Calculated properties

At the DFT (r2SCAN) level, O11 Pb2 Rb2 Si4 [#2] shows a density of 4.52 g/cm³ and a cohesive energy of 5.54 eV/atom.